First-principles data

HSe2V, two-dimensional crystal, two monolayers stacked with a 180° twist, selenium above selenium; HSE06+D3; theoretical smallest direct gap: 2.569 eV; binding energy of the two layers: 0.269 J/m²